| Crystal | Symmetry | Functional | Result |
|---|---|---|---|
| AgBiOSe | No. 129 | r2SCAN meta-GGA | nearest neighbours (Bi–O) 2.34 Å; nearest neighbours (Ag–Se) 2.78 Å |
| BaSrMgP2 | No. 36 | r2SCAN+rVV10 | nearest neighbours (Mg–P) 2.60 Å; nearest neighbours (Sr–P) 2.98 Å; nearest neighbours (Ba–P) 3.17 Å |
| ZnS2 | No. 205 | r2SCAN meta-GGA | nearest neighbours (S–S) 2.07 Å; nearest neighbours (Zn–S) 2.52 Å |
| LaBiO3 | No. 161 | r2SCAN meta-GGA | nearest neighbours (Bi–O) 2.20 Å; nearest neighbours (La–O) 2.38 Å |